DFT results

PBEsol+SOC gives N substituting for O (site 2 of 2) in Sc2VAlO6 (space group R3) (16.7% N) a calculated energy of the lowest unoccupied state relative to the highest occupied state of 0.506 eV. LDA gives chalcopyrite ZnSnAs2 (space group I-42d) a calculated energy of the lowest unoccupied state relative to the highest occupied state of 0.029 eV. BEEF-vdW predicts that Sb at the Cu position (Sb_Cu) in stannite Cu2CdSnTe4 (1 in every 8 substituted) has a calculated energy of the lowest unoccupied state relative to the highest occupied state of 0.000 eV. HISS gives MnI4 (space group P-1, no. 2) (remark: doubtful: the k-mesh, or the interpolation on it, may be too coarse) a calculated energy of the lowest unoccupied state relative to the highest occupied state of 0.189 eV.